Cu₃In [#194]
functional: TM
remark: doubtful: it includes the strain energy of another functional's geometry
formation energy: -0.03 eV per atom